Crystal & Symmetry & System & Theory & ΔH$_{f}$ [eV atom⁻¹] \\
\hline
C$_{48}$Cr$_{47}$P & P-62m, No. 189 & no spin & r²SCAN & 0.1 \\
Co$_{8}$Ni$_{23}$Ru & P4/mmm, No. 123 & - & r²SCAN & 0.0 \\
GaNY$_{3}$ & Pm-3m, No. 221 & - & r²SCAN & -1.1 \\
AgCu$_{4}$Er & F-43m, No. 216 & - & r2SCAN+rVV10 & -0.3 \\
Sr4LaFe4CrO15 & Cm & - & r²SCAN & -2.5 \\
titanium monochloride (TiCl) & Fm-3m, No. 225 & - & r²SCAN & -0.6 \\
Cd$_{7}$Sb$_{32}$Sn$_{16}$WZn$_{8}$ & P-4, No. 81 & - & r2SCAN+rVV10 & 0.0 \\
Cu$_{2}$O$_{4}$Y & C2/c, No. 15 & - & r2SCAN+U & -1.9 \\